Computed values

DFT (LDA) predicts that a (010) surface slab of Sn2GeSi (thickness t ≈ 8 Å (ordered-cell indices)) has a computed band gap of 0.00 eV.
DFT-PBEsol gives the (001) surface of η-AuSn4 (Ccce) (13.3 Å film) a surface energy of 0.72 J/m².
DFT-PBEsol predicts that the (001) face of high-temperature clinoenstatite (MgSiO3) (C2/c) (9.8-Å-thick slab) has a surface energy of 1.12 J/m².
PET-OMat-S (machine-learned potential) gives La2Zn6Sn3 (P-62m) a volume of 22.4 Å³ per atom.
DFT-PBEsol predicts that the Ag3Cd(0001) surface (P63/mmc) (4.7-Å-thick slab) has a surface energy of 0.87 J/m².
PET-OMat-S (machine-learned potential) gives Te(Se) in PbSe (Cmcm) (1-in-12 replacement) (remark: doubtful: it includes the strain energy of another functional's geometry) a substitution energy of 0.38 eV.
rev-vdW-DF2 predicts that the (10-11) surface of Ga3Ge2 (R-3m) (7.9 Å film) (remark: doubtful: it includes the strain energy of another functional's geometry) has a surface energy of 0.54 J/m².
MACE-MPA-0 (machine-learned potential) gives Mo3PtSSe4Te3 (Pm) (remark: doubtful: it includes the strain energy of another functional's geometry) an energy of mixing from Mo4SSe4Te3 and Pt4SSe4Te3 in the Pm structure of 17.41 meV/atom.
hybrid DFT (HSE06) predicts that SbSI (Pnma) has a computed widest gap near the Fermi level of 2.228 eV and a computed gap between filled and empty levels of 2.228 eV. In the lab, SbSI (Pnma) shows an optical gap of 1.95 eV (paraelectric, 300 K, optical absorption edge).
PET-OMat-S (machine-learned potential) predicts that the hexagonal Ni2P(10-10) surface (10.1-Å-thick slab) has a surface energy of 1.28 J/m².
SCAN gives LuSc2N3 (P-3m1) (remark: doubtful: it includes the strain energy of another functional's geometry) a formation energy of -2.14 eV per atom.
RPBE gives O substituting for C in Nb4C2PS (P-6m2) (under +2.4% of biaxial strain in the (0001) plane, 1 in 8) a density of states within about 0.4 eV of the Fermi level of 0.435 states/eV per atom.
DFT-PBEsol predicts that Au(Cd) in CdMgCl4 (I-4) (1-in-5 replacement) has a change in volume per atom of 4.692 %.
LAK predicts that neutral V(Sc) in O3-NaScO2 (R-3m) (supercell size: 28 atoms) has a net spin moment of the cell of 3 μB and a largest spin moment on one atom of 0.373 μB.
PET-OMat-S (machine-learned potential) gives Cs3V2CrF12 (Amm2) a volume of 18.8 Å³ per atom.
DFT-PBEsol gives Ag(Zn) (next to 12 Zn) in MoZn7 (Fm-3m) (1-in-28 replacement) a lattice constant a of 7.685 Å, a mean distance from the doped site to its 12 nearest neighbours of 2.732 Å and a change in volume per atom of 0.437 %.
DFT-PBE predicts that the (010) surface of In3Al2PAs4 (Cm) (8.4 Å film) has a surface energy of 0.55 J/m².
SevenNet-l3i5+D3(BJ) (machine-learned potential) gives ScCdInO4 (R3m) an elastic constant C44 of 26.18 GPa.
MACE-MPA-0+D3(BJ) (machine-learned potential) predicts that neutral Si(Mg) (site 1 of 2) in Mg4GeSiO8 (P3m1) (relative to the pure elements, supercell of 28 atoms) has a formation energy of 4.68 eV.
r2SCAN0 predicts that Li6AsPO8 (Pm) (remark: doubtful: it includes the strain energy of another functional's geometry) has an energy of mixing from Li3PO4 and Li3AsO4 in the Pmn21 structure of 1.881 meV/atom.
DFT-PBE gives Hf12As2S19Se3 (P1) (well-separated dopants) (remark: doubtful: it includes the strain energy of another functional's geometry) an interaction energy of the pair (negative for attraction) of -0.223 eV.
LAK gives neutral Sc(Bi) (site 2 of 2) in ScBi2AlO6 (R3) (relative to the pure elements, supercell of 30 atoms) (remark: doubtful: it includes the strain energy of another functional's geometry) a formation energy of -5.35 eV.
optB88-vdW predicts that a nanosheet of WReSe4 (Cm) (layer count 1) has a density of states within about 0.2 eV of the Fermi level of 0.438 states/eV per atom.
DFT-PBE gives FeNiF4 (Cmmm) (remark: doubtful: the moment doesn't fit the electron count, so bands are partly filled on this k-mesh) a largest spin moment on one atom of 3.457 μB.